| Formula | Symmetry | Case | Functional | Result |
|---|---|---|---|---|
| Zr4PtGa3 | Pmm2, orthorhombic | neutral vacancy on the Ga sublattice (V_Ga) (site 2 of 3), 32 atoms per supercell | HSE12s | electronic density of states near the Fermi level (within about 0.4 eV) 0.596 states/eV per atom |
| Y4SbBi3 | P2/c, monoclinic | Te-on-Bi substitution (Te_Bi) (site 3 of 3), doped with 16.7% tellurium | GGA-PBEsol | electronic density of states near the Fermi level (within about 0.4 eV) 0.229 states/eV per atom |
| ScFe5Ga7 | Cm | - | HSE | electronic density of states near the Fermi level (within about 0.4 eV) 0.284 states/eV per atom; spin polarization P close to the Fermi level -22.51 %; maximum site-projected spin moment 2.976 μB |
| Mg5Pd6Sn | P2/m, monoclinic | - | MS-B86bl | electronic density of states near the Fermi level (within about 0.4 eV) 0.377 states/eV per atom |